crystal  symmetry  functional  remark  result
Fm3̄m BaSe (100) contacted by R3̄m Bi (011̄2)  -  r²SCAN+rVV10 with HSE06 band edges  this method failed a lab check: a barrier's change between two metals on one substrate  electron barrier 1.48 eV; hole barrier 1.19 eV
Fm3̄m LiBr (110) contacted by Aem2 Ta₃S₂ (010), fit 2  -  r²SCAN+rVV10 with HSE06 band edges  this method failed a lab check: a barrier's change between two metals on one substrate  electron barrier 3.80 eV; hole barrier 2.33 eV
Pnma AlO2H(100) on C2/c CaAl4O7(100)  -  r²SCAN+rVV10 with HSE06 band edges  -  valence offset (film less substrate) -0.484 eV; conduction offset (film less substrate) 1.49 eV
P3̄m1 HfTe₂ (0001) on Fm3̄m NaCl (100)  -  r²SCAN+rVV10  -  shortest distance across 3.47 Å; interface dipole 0.0411 eV
film of Ta (110) on rock salt-structured HfN (110)  -  r²SCAN+rVV10  -  work of separation 3.90 J/m²; work of adhesion (at most twice the metal's surface energy) 3.90 J/m²; contact angle 68.7 degrees; spacing 2.16 Å
I41md TaP(001) on Pa-3 FeS2(100)  -  r²SCAN+rVV10 with HSE06 band edges  this method failed a lab check: a barrier's change between two metals on one substrate  electron barrier 0.466 eV; hole barrier 1.77 eV
Fm3̄m Rb₂O (100) on Pnna GeAsSe (001)  -  r²SCAN+rVV10  -  work of separation 0.392 J/m²; shortest distance across 3.48 Å; interface dipole -2.70 eV
Pm-3m TmTl(110) on Fd-3m Gd2Ti2O7(110)  -  r²SCAN+rVV10  this method failed a lab check: work of separation  work of separation 1.62 J/m²
F4̄3m GaSb (110) on Fm3̄m GeTe (100), fit 2  -  r²SCAN+rVV10 with HSE06 band edges  -  valence offset (film less substrate) -0.0661 eV; conduction offset (film less substrate) 0.267 eV
BeGa₂SiAs₄  I4̄2m, #121  r2SCAN meta-GGA  -  formation energy -0.4 eV per atom
P4₂/mnm SnO₂ (110) on P6₃mc GaN (101̄0)  -  r²SCAN+rVV10 with HSE06 band edges  -  valence offset (film less substrate) -1.57 eV; conduction offset (film less substrate) -1.92 eV
Pm-3m HfRu(110) on Fd-3m C(110), fit 3  -  r²SCAN+rVV10 with HSE06 band edges  this method failed a lab check: a barrier's change between two metals on one substrate  electron barrier 4.04 eV; hole barrier 1.27 eV
P6222 NbSi2(10-10) on F-43m SiGe(110)  -  r²SCAN+rVV10  -  shortest distance across 2.41 Å; interface dipole -1.42 eV
Fm3̄m NaCl (100) on Cmcm InPO₄ (010), fit 2  -  r²SCAN+rVV10 with HSE06 band edges  -  valence offset (film less substrate) 0.863 eV; conduction offset (film less substrate) 3.02 eV
PbGe₀.₇₅Ti₀.₂₅O₃/NaSbO₃ heterojunction, pseudomorphic on Ca₀.₅Pb₀.₅Zr₀.₅Ge₀.₅O₃(001)  -  a dielectric-dependent hybrid + SOC  this method failed a lab check: barrier for electrons  electron barrier from the first layer into the second -1.16 eV
R3̄ CaPtF₆ (011̄2) on Pnna BiNbO₄ (010)  -  r²SCAN+rVV10  -  work of separation 0.222 J/m²; shortest distance across 3.07 Å; interface dipole 0.105 eV
P-3m1 Mg3Sb2(0001) on P-3m1 La2O3(0001)  -  r²SCAN+rVV10  -  work of separation 1.10 J/m²; shortest distance across 2.00 Å; interface dipole 0.724 eV
P3₂21 SiO₂ (011̄1) on I4̄2d CdSnP₂ (110)  -  r²SCAN+rVV10 with HSE06 band edges  -  valence offset (film less substrate) -3.68 eV; conduction offset (film less substrate) 2.99 eV
WTeS/WTe₂ bilayer  -  r²SCAN+rVV10 with HSE06 band edges  this method failed a lab check: barrier for holes  hole barrier from the lower sheet into the upper 1.22 eV
P42/nmc ZrO2(101) on P-31m InSiTe3(0001)  -  r²SCAN+rVV10  -  work of separation 0.322 J/m²; shortest distance across 3.23 Å; interface dipole 0.612 eV
Pm3̄m BaNbO₃ (100) on Fm3̄m Co (111), fit 3  -  r²SCAN+rVV10  -  work of separation 2.27 J/m²; shortest distance across 2.08 Å; contact potential -2.57 eV
P4₂/mnm MgF₂ (110) on Fd3̄m C (110), fit 3  -  r²SCAN+rVV10  -  work of separation 0.274 J/m²; shortest distance across 2.68 Å; interface dipole 0.253 eV
film of Ir (001) on scheelite-structured HfGeO₄ (001)  -  r²SCAN+rVV10  -  spacing 1.56 Å
Pm-3m VTc(100) on P42/mnm TiO2(100)  -  r²SCAN+rVV10  this method failed a lab check: work of separation  work of separation 2.74 J/m²
(211) Hf₂Ta₄N₃ surface  P4₂/mnm, #136  r2SCAN meta-GGA  -  surface energy 2.5 J/m²
Ga₀.₇₅In₀.₂₅As/AlP heterojunction, pseudomorphic on AlAs₀.₄₅P₀.₅₅(110)  -  HSE06 + SOC  -  electron barrier from the first layer into the second -0.138 eV; hole barrier from the first layer into the second 1.29 eV; calculated first layer's gap 1.00 eV; calculated second layer's gap 2.15 eV
P6₃/mmc MoS₂ (0001) on R3̄m B₆O (0001)  -  r²SCAN+rVV10  -  work of separation 0.637 J/m²; shortest distance across 2.10 Å; interface dipole 0.308 eV
Re on amorphous ZrO2  -  r2SCAN meta-GGA  a learned potential made the glass; this method failed a lab check: effective work function on HfO₂  effective work function 4.30 eV
Fm-3m Au(111) on Fm-3m MgO(100), fit 2  -  r²SCAN+rVV10  this method failed a lab check: work of separation  work of separation 0.746 J/m²
F-43m InSb(110) on P-4m2 HgCdTe2(100) [zincblende (110)], fit 2  -  r²SCAN+rVV10  -  work of separation 0.892 J/m²; shortest distance across 2.78 Å; interface dipole -0.0553 eV
ordered CaPbZr₀.₅Ti₁.₅O₆  P4, #75  r2SCAN meta-GGA  -  strain at the best match to Si(001) that keeps its symmetry 1.2 %; smallest cell that fits Si(001) within 2% 30 Å²; strain at the best simple match to Si(001) that keeps its symmetry 1.2 %; strain at the best simple match to Si(001) 1.2 %
P6₃mc BeO (101̄0) on R3̄ MnTiO₃ (0001)  -  r²SCAN+rVV10 with HSE06 band edges  -  valence offset (film less substrate) -1.43 eV; conduction offset (film less substrate) 4.81 eV